[SevenNet-0 (machine-learned potential)] manganosite (manganese monoxide), (001) surface plane, film 4.3 angstroms in thickness (remark: not the ground state): surface energy = 0.51 J/m²
[PBE+D3(BJ)] BiSbS₃ (space group Cm), 2D form, number of layers: 1: mean distance to the nearest neighbour = 2.563 Å, height between the outermost atoms = 6.632 Å, lattice constant a = 3.829 Å, lattice constant b = 14.19 Å
[DFT (r2SCAN)] 4H-zinc(II) selenide(10-10) slab (space group P6₃mc), film 10.3 angstroms in thickness: mean distance to the nearest neighbour = 2.386 Å, distance between the film's outermost nuclei = 9.742 Å, shortest distance between two atoms = 2.289 Å
[DFT-PBE] Ba₇Ga₄As₉ (space group Pmmn), Ge-for-As substitution (site 5 of 5), sublattice concentration 1/18 (remark: doubtful): density of states within about 0.4 eV of the Fermi level = 0.163 states/eV per atom
[DFT (r2SCAN)] TaNbC₂ (space group P-6m2): density of states within about 0.4 eV of the Fermi level = 0.415 states/eV per atom
[PBE+D3(BJ)] 2H-vanadium(IV) sulfide: volume = 16.5 Å³ per atom
[DFT-PBEsol] SnGeTeSe₃, 2D form: mean distance to the nearest neighbour = 2.644 Å, height between the outermost atoms = 3.347 Å, lattice constant a = 3.673 Å, lattice constant b = 6.596 Å, mean distance from Se to its 3 nearest neighbours = 2.646 Å, mean distance from Te to its 3 nearest neighbours = 2.849 Å
[DFT-PBE] copper iron tin sulfide (space group Fmm2), Sb-for-Sn substitution, sublattice concentration 1/4: lattice constant a = 7.763 Å, lattice constant b = 7.769 Å, lattice constant c = 10.71 Å, mean distance from the doped site to its 4 nearest neighbours = 2.594 Å, change in volume per atom = 0.694 %
[DFT-PBE] w-boron nitride(11-20) slab (space group P6₃mc), film 6.4 angstroms in thickness: electron affinity = 2.86 eV [measured: BN (cubic, F-43m): electron affinity -0.3 eV]
[HSE06@PBE] In₂BrI (space group Amm2), 2D form, 2-layer stack (remark: doubtful): ionization potential = 4.93 eV
[rev-vdW-DF2] SnBiSbTe4 (space group R3m), neutral Te-on-Bi antisite, 28-atom cell: mean outward shift of the defect site's first shell of neighbours = -0.018 Å, largest shift of a host atom = 0.121 Å
[DFT-PBE] AlBN2 (space group P3m1), Si substituting for Al, 1 in 9 (remark: doubtful: it includes the strain energy of another functional's geometry): substitution energy = 2.60 eV
[LAK] MgHf (space group R-3m), neutral vacancy on the Mg sublattice, in the hafnium-rich limit, using a cell of 32 atoms (remark: doubtful: it includes the strain energy of another functional's geometry): defect formation energy = 2.15 eV
[vdW-DF-C09] CdGeI₄ (space group Pm), 2D form, 2-layer stack: calculated band gap = 1.87 eV
[DFT-PBEsol] germanium(IV) selenide(110) slab (space group Pa-3), film 7.2 angstroms in thickness: work function = 4.81 eV
[SevenNet-0+D3(BJ) (machine-learned potential)] In₄GaAs₂Sb₃ (space group Cm) (remark: without LO-TO splitting): top optical phonon = 213 cm⁻¹
[DFT-PBEsol] Al₂SeS, 2D form (remark: doubtful): ionization potential = 6.09 eV
[DFT-PBE] MoP (space group P-6m2), (11-20) surface, 6.4 Å film: work function = 4.44 eV
[MACE-MPA-0 (machine-learned potential)] Ta₂NbSi₆(001) slab (space group C222), film 19.8 angstroms in thickness: surface energy = 1.94 J/m²
[HSEsol] VAsBr (space group P3m1): largest spin moment on one atom = 1.239 μB
[r²SCAN+D3(BJ)] Cd₂AsCl(11-20) slab (space group P3m1), film 4.4 angstroms in thickness (remark: doubtful: it includes the strain energy of another functional's geometry): surface energy = 0.25 J/m²
[DFT-PBEsol] Ni2ZnO4 (space group I41/a): net moment = 0.29 μB per atom
[WC] In₂TeSe, P-for-Te substitution in a sheet, with 25% phosphorus: net spin moment of the cell = 0.960 μB, largest spin moment on one atom = 0.444 μB
[HSE06@PBE] In2AlP3 (space group Cc), (010) surface, 6.1 Å film: electron affinity = 4.63 eV
[WC] Sc₅GaN₆(100) slab (space group C2/m), film 20.3 angstroms in thickness: calculated band gap = 0.19 eV
[DFT-PBEsol] ZrPt₃Si₄ (space group Pm), biaxially strained by -3% in the ordered crystal's own (001) plane: lattice constant a = 5.517 Å, lattice constant b = 3.515 Å, lattice constant c = 6.426 Å
[DFT-PBEsol] PtCoO₂(11-20) slab (space group R-3m), film 8.4 angstroms in thickness: work function = 4.73 eV
[DFT-PBEsol] Na₅ReO₆ (space group C2/m), neutral vacancy on the O sublattice (site 1 of 2), supercell size: 36 atoms, reference: pure elements (remark: doubtful): defect formation energy = 4.63 eV
[DFT-PBE] Sc4AlN5 (space group R-3m), Pb substituting for Al, 1 in 4: lattice constant a = 3.170 Å, lattice constant c = 38.69 Å, mean distance from the doped site to its 6 nearest neighbours = 2.276 Å, change in volume per atom = 2.784 %
[DFT (r2SCAN)] CsSnICl₂ (space group P4/mmm): energy of formation = -1.45 eV per atom
[PET-OMat-S (machine-learned potential)] Mg₂ZnO₃ (space group P-3m1), Bi-for-Mg substitution (site 3 of 3), sublattice concentration 1/16: substitution energy = 7.08 eV
[MACE-MPA-0 (machine-learned potential)] B2 CoFe (space group Pm-3m), (110) surface, 4.0 Å film: surface energy = 2.27 J/m²